* GaAlP2 (R3m), R3m order with 12% unlike pairs: DFT-PBEsol (remark: doubtful: it includes the strain energy of another functional's geometry) energy relative to the R3m order with 25% unlike pairs -0.776 meV/atom
* GaAl2B2N5 (R3m), R3m order with 12% unlike pairs: SevenNet-l3i5 (machine-learned potential) energy relative to the R3m order with 25% unlike pairs -0.850 meV/atom